Bi2SO6 (space group Ccce) by GGA-PBEsol => static permittivity 44.2
orthorhombic Ag$_2$InF$_5$ (space group Immm) by LDA (remark: doubtful) => hole mass (harmonic mean over directions) 3.555 m_e
trigonal KGeAs (space group P3m1) by sX-LDA => calculated smallest direct gap 0.521 eV
monoclinic PtCuAl$_2$ (space group Cm) by GGA-PBEsol => lowest optical phonon at the zone centre (negative if imaginary) 121.3 cm⁻¹
orthorhombic W$_2$Ga (space group Fmmm) by SG4 => volume 15.3 Å³ per atom
monoclinic AgPbBr$_3$ (space group Pm), -1.2% isotropic strain within the (001) plane by HSE => calculated smallest direct gap 3.457 eV
rhombohedral tellurium trioxide (space group R$\bar{3}$c), uniaxial strain ∥ [0001]: +1.5% by r²SCAN => lowest optical phonon at the zone centre (negative if imaginary) 225.0 cm⁻¹, mean lattice thermal conductivity at 300 K 59.22 W/(m K), lattice thermal conductivity across the c axis at 300 K 49.78 W/(m K), lattice thermal conductivity along the c axis at 300 K 78.09 W/(m K), mean lattice thermal conductivity at 300 K with a single isotope of each element 61.50 W/(m K)
BeZn3Te4 (space group P-43m), -0.75% biaxial strain in the (111) plane by HSE => calculated band gap 2.72 eV
orthorhombic Hf$_2$CuAl (space group Amm2) by LDA (VWN) => density of states within about 0.2 eV of the Fermi level 1.058 states/eV per atom, mean Fermi velocity 2.676 10⁵ m/s
Co4MnFe3 (space group Im-3m) by r²SCAN+rVV10 => density of states within about 0.4 eV of the Fermi level 0.230 states/eV per atom, spin polarisation near the Fermi level 27.03 %, largest spin moment on one atom 3.344 μB
CsScSe2 (space group P-3m1) by r²SCAN => volume 29.6 Å³ per atom
tetragonal Y$_4$AsS$_3$ (space group I4/mmm) by optB88-vdW => calculated band gap 0.00 eV
tetragonal Ta$_5$Cr (space group P4/mmm) by MS-PBEl => volume 16.7 Å³ per atom
orthorhombic TiRh$_2$ (space group Cmmm), +1% biaxial strain parallel to (001), zero out-of-plane strain by r²SCAN => lowest optical phonon at the zone centre (negative if imaginary) 93.81 cm⁻¹
rock salt silver chloride, uniaxial strain ∥ [111]: +1.6% by GGA-PBEsol => calculated smallest direct gap 3.017 eV [experiment: unstrained AgCl (Fm-3m): smallest direct gap 5.15 eV (single crystal, direct transition at zone centre)]
orthorhombic V$_3$B$_4$ (space group Immm) by MS-PBEl => calculated band gap 0.00 eV
orthorhombic Y$_2$GaN$_3$ (space group Immm) by optB88-vdW => volume 13.4 Å³ per atom
YLi₂RbCl₆ (space group #148), at 6 GPa by SG4 => volume 22.9 Å³ per atom
triclinic YSc$_5$WO$_{12}$ (space group P1) by r²SCAN+rVV10 => energy of formation -3.63 eV per atom
hexagonal silver telluride (space group P6$_3$/mmc) by GGA-PBEsol => lowest optical phonon at the zone centre (negative if imaginary) 22.66 cm⁻¹
TaHfMo2P4 (space group Amm2) by HSE => energy of formation -0.93 eV per atom
trigonal BaCa$_2$Mg$_6$Sb$_6$ (space group P$\bar{3}$1m) by revM06 => calculated band gap 2.70 eV
CoW (space group Pm-3m) by HSE12s (remark: not the ground state) => volume 13.7 Å³ per atom
NbNi (space group P4/mmm), on the lattice of VNi by HSE => calculated band gap 0.00 eV